Simulation summary

Ta2Nb2Mn (space group I4/mmm) by PET-OMat-S (machine-learned potential) => volume 16.7 Å3/atom
WIr2Al (space group P4/mmm) by PET-MAD-S 1.6 (machine-learned potential) => volume 14.2 Å3/atom
Au3Sb2 (space group Pbam) by MACE-MPA-0 (machine-learned potential) (remark: doubtful: it relaxed to a cell whose proportions differ from the given one's by over 8%) => volume 25.9 Å3/atom
SrPtIn (space group P213) by PET-OMat-S (machine-learned potential) => volume 29.6 Å3/atom
V3Mo8 (space group C2/m) by r2SCAN => volume 14.9 Å3/atom
Y2SSe2 (space group Immm) by PET-OMat-S (machine-learned potential) => volume 28.2 Å3/atom
Hf3N (space group P6322) by SCAN => volume 16.9 Å3/atom
Mn2Fe2Co (space group Fmmm) by r2SCAN (remark: doubtful: it relaxed to a cell whose proportions differ from the given one's by over 8%) => volume 12.7 Å3/atom